1. polar orthorhombic (Pca21) ZrO2 with Sc on 12.5% of the cation sites and Nb on 12.5% of the cation sites, stress-free, one quasi-random Zr24Sc4Nb4O64 cell: r2SCAN+rVV10 cell volume per cation 33.36 Å3, ⟨δ_polar⟩ of the anions from fluorite sites 0.286 Å
2. baddeleyite-type (P21/c) Hf0.5Zr0.5O2 with 3.12% of O sites left empty and no charge compensation of the vacancies, clamped to the polar phase's (111) plane at 0% biaxial strain, in its own lowest orientation, one quasi-random Hf16Zr16O62 cell: r2SCAN+rVV10 (remark: the monoclinic phase is strongly distorted) cell volume per cation 35.16 Å3, (σxx + σyy)/2 with z along the plane normal, tensile positive 3.5 GPa